{"formula": "Re", "sg": "P63/mmc", "case": "Ni migration by the vacancy mechanism, on Re's site, paired with a vacancy of Re", "xc": "r2SCAN", "remark": "this method missed its lab check on differences between solutes", "activation energy of diffusion with equilibrium vacancies [eV]": 5.09, "activation energy of diffusion at a fixed vacancy concentration [eV]": 1.84}
{"formula": "Ru", "sg": "P63/mmc", "case": "Na migration by the vacancy mechanism, on Ru's site, paired with a vacancy of Ru", "xc": "r2SCAN", "remark": "this method missed its lab check on differences between solutes", "activation energy of diffusion with equilibrium vacancies [eV]": 4.55, "activation energy of diffusion at a fixed vacancy concentration [eV]": 1.74}
{"formula": "NiAl (nickel monoaluminide)", "sg": "Pm-3m, No. 221", "case": "nickel vacancy diffusion, self-diffusion, chemical potentials bounded by the elemental phases or spontaneous vacancy formation, competing compounds not considered", "xc": "PBEsol on r2SCAN geometries", "remark": "the same calculation in r2SCAN missed its lab check; an upper bound; diffusion in real samples may be far faster", "activation energy of diffusion with equilibrium vacancies (Ni-rich) [eV]": 3.79, "activation energy of diffusion with equilibrium vacancies (Al-rich) [eV]": 2.67}
{"formula": "RuTi intermetallic", "sg": "Pm-3m, No. 221", "case": "vacancy-mediated copper diffusion, substitutional on the Ti site, paired with a Ti vacancy, chemical potentials limited by the elemental phases or spontaneous vacancy formation, competing compounds neglected", "xc": "r2SCAN", "remark": "this method missed its lab check; may not be converged with the cell's size; an upper bound; diffusion in real samples may be far faster", "activation energy of diffusion with equilibrium vacancies (Ru-rich) [eV]": 5.16, "activation energy of diffusion with equilibrium vacancies (Ti-rich) [eV]": 6.86}
{"formula": "TiAl3 (titanium trialuminide)", "sg": "I4/mmm, No. 139", "case": "vacancy-mediated zinc diffusion, substitutional on the Al site, paired with an Al vacancy, chemical potentials limited by the elemental phases or spontaneous vacancy formation, competing compounds neglected", "xc": "optB86b-vdW on r2SCAN geometries", "remark": "the same calculation in r2SCAN missed its lab check; an upper bound; diffusion in real samples may be far faster", "activation energy of diffusion with equilibrium vacancies (Ti-rich) [eV]": 2.65, "activation energy of diffusion with equilibrium vacancies (Al-rich) [eV]": 3.18}
{"formula": "RuAl (ruthenium aluminide)", "sg": "Pm-3m, No. 221", "case": "vacancy-mediated palladium diffusion, substitutional on the Ru site, paired with a Ru vacancy, chemical potentials limited by the elemental phases or spontaneous vacancy formation, competing compounds neglected", "xc": "RPBE on r2SCAN geometries", "remark": "the same calculation in r2SCAN missed its lab check; diffusion in real samples may be far faster", "activation energy of diffusion with equilibrium vacancies (Ru-rich) [eV]": 3.67, "activation energy of diffusion with equilibrium vacancies (Al-rich) [eV]": 2.40}
{"formula": "HfN", "sg": "Fm-3m", "case": "Ag migration by the vacancy mechanism, on Hf's site, paired with a vacancy of Hf, rich limits set by the pure elements or spontaneous vacancies, ignoring other compounds", "xc": "RPBE on r2SCAN geometries", "remark": "the same calculation in r2SCAN missed its lab check; diffusion in real samples may be far faster", "activation energy of diffusion with equilibrium vacancies (Hf-rich) [eV]": 4.11, "activation energy of diffusion with equilibrium vacancies (N-rich) [eV]": 3.35}
{"formula": "Ti (titanium)", "sg": "P6_3/mmc, No. 194", "case": "vacancy-mediated silver diffusion, occupying the Ti lattice site, associated with a missing Ti atom", "xc": "RPBE on r2SCAN geometries", "remark": "the same calculation in r2SCAN missed its lab check on differences between solutes", "activation energy of diffusion with equilibrium vacancies [eV]": 2.60, "activation energy of diffusion at a fixed vacancy concentration [eV]": 0.52}